We ran r2SCAN+rVV10 on a (0001)-oriented NdKTeSe surface (space group R3m) and found that its surface energy is 0.53 J/m².